zincblende cadmium selenide (No. 216) by r2SCAN+rVV10, harmonic => lowest optical phonon at Γ (negative if imaginary) by r2SCAN 168 cm⁻¹, highest phonon at Γ without the LO shift by r2SCAN 168 cm⁻¹, lowest phonon among the waves that double the cell (negative if imaginary) by r2SCAN 31 cm⁻¹, most imaginary phonon (negative, or 0 if there is none) by r2SCAN 0 cm⁻¹, top of the phonon spectrum by r2SCAN 206 cm⁻¹, mean phonon frequency by r2SCAN 124 cm⁻¹ [experimental value: zone-centre TO phonon 169 cm⁻¹ (zincblende, 300 K)]
holmium titanate pyrochlore by r2SCAN, harmonic => lowest optical phonon at Γ (negative if imaginary) by r2SCAN 19 cm⁻¹, highest phonon at Γ without the LO shift by r2SCAN 792 cm⁻¹, lowest phonon among the waves that double the cell (negative if imaginary) by r2SCAN 25 cm⁻¹, most imaginary phonon (negative, or 0 if there is none) by r2SCAN 0 cm⁻¹, top of the phonon spectrum by r2SCAN 820 cm⁻¹, mean phonon frequency by r2SCAN 341 cm⁻¹